First-principles data

PBEsol predicts that Pb5S4Te (C2/m) (remark: doubtful: the gap is so narrow that the bands may be inverted) has a hole mass (harmonic mean over directions) of 0.107 m_e. PBEsol gives CuGaO₆Si₂ (R32) (remark: without LO-TO splitting) a highest zone-center phonon of 833 cm⁻¹.